We ran DFT-PBEsol on anti-site disordering in tetragonal Fe1 Si2 (P4/mmm, No. 123) (long-range order parameter S = 0.74 (S = 1 fully ordered, S = 0 fully random), ferromagnetic starting moments) (remark: not fully relaxed) and found that its typical Fe–Fe nearest-neighbor distance is 2.58 Å, its typical shortest Fe–Si distance for each Fe atom is 2.27 Å and its typical Si–Si nearest-neighbor distance is 2.36 Å.